formula, symmetry, functional, remark, result
Sr5Ga2, C2/c, r2SCAN, -, volume per atom 40.6 Å³/atom
C8H5BrN4, P21/c, r²SCAN+rVV10, -, 4p orbital population per Br atom (occupied states) 5.0; centre of gravity of the occupied Br 4p states with respect to the top of the valence band -2.33 eV
trigonal HfZrCS, "P-3m1, No. 164", r2SCAN, -, volume per atom 15.2 Å³/atom
LaTaNbGe2, I-4m2, r2SCAN, -, electric field gradient (EFG) V_zz at lanthanum nuclei -9.69 ×10²¹ V/m²; La quadrupolar asymmetry parameter η_Q 0.00; La quadrupolar coupling magnitude 48.3 MHz; max. NQR freq. (La) 10.3 MHz; electric field gradient (EFG) V_zz at tantalum nuclei 9.75 ×10²¹ V/m²; Ta quadrupolar asymmetry parameter η_Q 0.00
orthorhombic ordered TmSI0.5Cl0.5, "Pmm2, No. 25", r²SCAN+rVV10, -, m_h* (∥ a) 0.27 m_e; hole effective mass along b 1.7 m_e; effective mass of holes in the c direction 18 m_e
orthorhombic Ba3Ag3Ga8, "Immm, No. 71", r2SCAN, -, average Bader charge of Ba 1.18 e; average Bader charge of Ag -0.33 e; average Bader charge of Ga -0.32 e
orthorhombic Zr4AgAuC2, "Amm2, No. 38", r2SCAN, -, DOS at E_F 0.62 per eV per atom
monoclinic ScTe3, "P21/m, No. 11", r²SCAN+rVV10, -, plasma energy ħω_p 3.20 eV; √⟨v_F²⟩ 6.39 ×10⁵ m/s; figure of merit ρ_0λ 31.9 ×10⁻¹⁶ Ω m²; lowest Drude plasma frequency 0.51 eV; maximum Drude plasma frequency 4.90 eV; ρλ along the most favorable axis 14.0 ×10⁻¹⁶ Ω m²
Y6PaO12, R-3, r2SCAN, -, net μ_spin (SOC) 0.98 μB per formula unit
trigonal CsCaPuBr6, "P-31c, No. 163", r²SCAN+U, -, magnetization 0.15 T
orthorhombic TiIr5, "Cmmm, No. 65", r2SCAN, -, DOS at E_F 0.79 per eV per atom
3R-AgNiO2, -, r²SCAN+U, -, B/G 4.34; longitudinal sound velocity v_L 5.30 km/s; v_t 2.23 km/s; Debye-averaged speed of sound 2.52 km/s; Debye characteristic temperature 332 K; theoretical minimum κ_L 1.1 W/mK
orthorhombic WRh3Ir2, "Pmmn, No. 59", r2SCAN, -, avg. Bader vol. (W) 12.5 Å3; avg. Bader vol. (Rh) 13.7 Å3; avg. Bader vol. (Ir) 15.6 Å3
monoclinic Sc2Nb4Sn3C3, "C2/c, No. 15", r2SCAN, -, 5p orbital population per Sn atom (occupied states) 2.7; mean energy of the filled tin 5p states measured from the Fermi level -3.46 eV; 2p orbital population per C atom (occupied states) 3.2; mean energy of the filled carbon 2p states measured from the Fermi level -4.08 eV
RbAu2SbSe4, I222, r²SCAN+rVV10 shifted to the HSE06 gap, -, long-wavelength refractive index 2.66; high-frequency dielectric constant ε_∞ 7.05; n(589 nm) 3.15; birefringence Δn at long wavelengths 0.315; birefringence (λ = 589 nm) 0.488; direct absorption onset at α = 1 μm⁻¹ 1.90 eV
tetragonal Mn9Au31, "P4/m, No. 83", r2SCAN, "metallic, and in good metals electrons carry most of the heat", B/G 4.12; longitudinal sound velocity v_L 3.41 km/s; v_t 1.46 km/s; Debye-averaged speed of sound 1.65 km/s; Debye characteristic temperature 191 K; theoretical minimum κ_L 0.53 W/mK